DFT results

| formula | space group | functional | result |
|---|---|---|---|
| TlIn3AsP3 | Pmm2 | r²SCAN with spin-orbit coupling | energy separation between the valence-band maximum and the split-off band in r2SCAN 0.210 eV; VBM spin splitting (r2SCAN) 0.000 meV; r2SCAN Rashba coefficient α_R at the valence band maximum 0.10 eV Å; r²SCAN VB-edge uniaxial spin fraction 59 %; overall weight of one spin axis in the VB-edge spin texture with the r2SCAN meta-GGA 53 % |
| stannite-type Cu2HgGeS4 | - | r²SCAN with spin-orbit coupling | energy separation between the valence-band maximum and the split-off band in r2SCAN 0.066 eV; VBM spin splitting (r2SCAN) 3 meV; r2SCAN Rashba coefficient α_R at the valence band maximum 0.16 eV Å; r²SCAN VB-edge uniaxial spin fraction 50 %; overall weight of one spin axis in the VB-edge spin texture with the r2SCAN meta-GGA 50 % |
| Li2ZnGeTe4 | I-4 | r²SCAN with spin-orbit coupling | energy separation between the valence-band maximum and the split-off band in r2SCAN 0.841 eV; VBM spin splitting (r2SCAN) 7 meV; r2SCAN Rashba coefficient α_R at the valence band maximum 0.23 eV Å; r²SCAN VB-edge uniaxial spin fraction 50 %; overall weight of one spin axis in the VB-edge spin texture with the r2SCAN meta-GGA 50 % |
| ZrIrBi | F-43m | r²SCAN with spin-orbit coupling | energy separation between the valence-band maximum and the split-off band in r2SCAN 0.713 eV; VBM spin splitting (r2SCAN) 0.000 meV; conduction-band-edge spin splitting calculated with r²SCAN 0.000 meV; Rashba parameter at the conduction band minimum (r2SCAN) 0.00 eV Å; valence-band-edge valley splitting calculated with r²SCAN 0.000 meV |